Computed values

HSE06 gives a N–F defect pair (N_O–F_O) in ZnGaInO4 [P2/m] (Ga and Zn ordered in rows, charge +1, spin 1/2, on the O site with 2 Ga and 2 Zn at a mean 2.03 Å and the O site with 3 In and 1 Zn at a mean 2.12 Å, about Cs symmetry, nucleus: O with 1 Ga at 1.96 Å and 3 In at 2.19 to 2.24 Å, 2.81 Å from the atom with the most spin, mean of 2 alike) an isotropic ¹⁷O hyperfine coupling a of -7.73 MHz, an axial ¹⁷O hyperfine coupling b (A∥ = a + 2b) of -4.58 MHz, a quadrupole coupling eQVzz/h of ¹⁷O of -1.40 MHz, a field-gradient asymmetry η of 0.25, a net spin on the atom (in its Voronoi cell) of 0.024 electrons and a net s spin on the atom (in its PAW sphere) of 0.001 electrons. HSE06 gives a Ge–B defect pair (Ge_Si–B_Si) in alpha-quartz SiO2 [P3_221] (charge +1, spin 1, about C1 symmetry, nucleus: O with 1 B at 1.45 Å and 1 Si at 1.68 Å, 2.36 Å from the atom with the most spin) (remark: HSE06, which gave the structure, may spread the hole too far) an isotropic ¹⁷O hyperfine coupling a of -19.4 MHz, an axial ¹⁷O hyperfine coupling b (A∥ = a + 2b) of -42.0 MHz, a quadrupole coupling eQVzz/h of ¹⁷O of 8.83 MHz, a field-gradient asymmetry η of 0.63, a net spin on the atom (in its Voronoi cell) of 0.518 electrons and a net s spin on the atom (in its PAW sphere) of 0.009 electrons. BEEF-vdW on rev-vdW-DF2 geometries predicts that an ordered monolayer of the carboxylic acid C19H38O2 (R-COOH → RCOO* + ½ H2, R = octadecyl) on adsorbate-free Cu(100) surface (3.94 molecules per nm², 1 per cell) (remark: not checked against measurements) has a reaction energy per molecule (from the uncoated surface and the gas, negative if favourable) of -1.74 eV and a work function of the uncoated surface of 4.73 eV. r2SCAN+rVV10 predicts that a 2-atom Ta cluster on Ru(0001) (lowest form found, unreacted with the surface) (remark: this method missed its lab check) has a binding energy per atom against isolated adatoms (positive if bound) of -0.10 eV, an energy to detach one atom as an isolated adatom of -0.20 eV, an energy per atom relative to the bulk metal of 0.36 eV and a binding energy per atom against free atoms (positive if bound) of 7.95 eV.